Formula & Space group & System & Functional & Remark & Result \\
\hline
La1 Ni4 Si1 & Cmmm, orthorhombic & - & r2SCAN & - & ħω_p,a 3.3 eV; plasma energy ħω_p in the b direction 4.5 eV; ħω_p,c 3.8 eV \\
BaFe2(PO4)2 & P1 & at 600 K & r2SCAN+U & - & wavenumber below which modes carry 50% of the heat in a polycrystal with 100 nm grains 80 1/cm; wavenumber below which modes carry 90% of the heat in a polycrystal with 100 nm grains 523 1/cm \\
As2 P6 Sr5 & C2/m, monoclinic & n-type carriers & HSE06 + SOC & - & S at carrier concentration 1e+18 cm⁻³ and T = 600 K -624 μV K⁻¹; S at carrier concentration 1e+19 cm⁻³ and T = 600 K -429 μV K⁻¹; S at carrier concentration 1e+20 cm⁻³ and T = 600 K -249 μV K⁻¹; S at carrier concentration 1e+21 cm⁻³ and T = 600 K -87 μV K⁻¹ \\
antifluorite Li$_2$Se & - & - & r2SCAN & - & average phonon frequency of the Li atoms 317 1/cm; average phonon frequency of the Se atoms 124 1/cm \\
Ba1 N1 Nb1 O2 & P4mm, tetragonal & at T = 600 K & r2SCAN & - & lattice contribution to the thermal conductivity along a within one grain of size 100 nm 4.5 W/m·K; κ$_L$ along b in a single 100 nm grain 4.5 W/m·K; lattice contribution to the thermal conductivity along c within one grain of size 100 nm 3.0 W/m·K \\
D022 TaNi$_3$ & I4/mmm, tetragonal & at T = 600 K & r2SCAN & - & median MFP of heat-carrying phonons 11 nm; median group velocity v$_g$ of the heat carriers 2.6 km s⁻¹; median lifetime of the phonons responsible for heat conduction 4.6 ps \\
MgAgAs-type ErPdSb & - & n-type carriers & r2SCAN + SOC & The undoped crystal's own electrons and holes change the coefficient by 10 μV/K or more up to 10¹⁸ per cm³ at 300 K, up to 10²⁰ at 600 K and up to 10²⁰ at 900 K, and the second set's often at heavier doping and lower temperature too. Those values, of which some even have their sign reversed, hang on the gap, and on giving electrons and holes the same relaxation time. In the DFT code and without spin-orbit coupling, HSE06 gives these bands a gap of 0.43 eV & S at carrier concentration 1e+18 cm⁻³ and T = 600 K 22 μV K⁻¹; S at carrier concentration 1e+19 cm⁻³ and T = 600 K -129 μV K⁻¹; S at carrier concentration 1e+20 cm⁻³ and T = 600 K -263 μV K⁻¹; S at carrier concentration 1e+21 cm⁻³ and T = 600 K -97 μV K⁻¹ \\
Al1 Cu1 Mg14 O16 & Pmmm, orthorhombic & n-type carriers & HSE06 + SOC & - & S at carrier concentration 1e+18 cm⁻³ and T = 600 K -452 μV K⁻¹; S at carrier concentration 1e+19 cm⁻³ and T = 600 K -259 μV K⁻¹; S at carrier concentration 1e+20 cm⁻³ and T = 600 K -97 μV K⁻¹ \\
F6 Ga1 In1 Si1 & P3m1, trigonal & - & r2SCAN & - & Fröhlich α (holes) 12.8; effective longitudinal optical phonon frequency 29 meV \\
MgCdTe2 & Pmn21 & holes & HSE06 + SOC & - & S at carrier concentration 1e+18 cm⁻³ and T = 900 K 650 μV K⁻¹; S at carrier concentration 1e+19 cm⁻³ and T = 900 K 453 μV K⁻¹; S at carrier concentration 1e+20 cm⁻³ and T = 900 K 261 μV K⁻¹; S at carrier concentration 1e+21 cm⁻³ and T = 900 K 96 μV K⁻¹ \\
As1 Sr1 & P$\bar{6}$2m, hexagonal & at T = 300 K & r2SCAN+rVV10 & - & lattice contribution to the thermal conductivity 4.5 W/m·K; k$_L$ (no isotope scattering) 4.5 W/m·K; lattice thermal conductivity at a grain size of 100 nm 3.1 W/m·K; lattice thermal diffusivity α$_L$ 3.4 mm²/s; C$_V$ 1.31 MJ/(m³ K); C$_v$-weighted anharmonic phonon linewidth as % of frequency 1.2 \\
Cu3 Nb1 S1 Se3 & R3m, rhombohedral & - & r2SCAN & - & rms thermal displacement of S atoms parallel to c at 298 K 0.091 Å; u$_{rms}$ of S perpendicular to c at 298 K 0.104 Å \\